Hf₄PbSr₃Ge₄O₂₀ in P2, no. 3 was studied in HSE06 hybrid DFT, where its computed electronic band gap equals 5.3 eV.
ordered Ga₀.₂Al₀.₈As in R3m, no. 160 was studied in HSE06 hybrid DFT, where its computed electronic band gap equals 2.1 eV.
PtS₂ (platinum disulfide) in R3̄m, no. 166 was studied in DD-r2SCANH with spin-orbit coupling, where its computed electronic band gap equals 1.7 eV. In the lab, PtS2 (P-3m1) shows a band gap of 0.95 eV (layer-type structure).
BaMnO3 in P63cm was studied in HSE06 hybrid DFT, where its computed electronic band gap equals 4.0 eV.
CoPN₂ in Fdd2, no. 43 was studied in r2SCAN meta-GGA, where its computed electronic band gap equals 0.5 eV.
Within HSE06+D3, NF₃ (nitrogen trifluoride) in P2₁3, no. 198 is found to have a computed electronic band gap of 9.4 eV.
Hf2TiO3 in P-62m was studied in HSE06 hybrid DFT, where its computed electronic band gap equals 0.0 eV.
Y₂SrH₄O₂ in I4/mmm, no. 139 was studied in HSE06 hybrid DFT, where its computed electronic band gap equals 1.6 eV.